Computed values

compound; symmetry; case; functional; result
Y8CGe3Te4; R-3m; -; DFT (r2SCAN); "lattice constant a 8.312 Å; lattice constant c 21.20 Å"
SrCa2Al; P4mm; (110) surface, 8.2 Å film; hybrid DFT (HSE06); calculated band gap 0.00 eV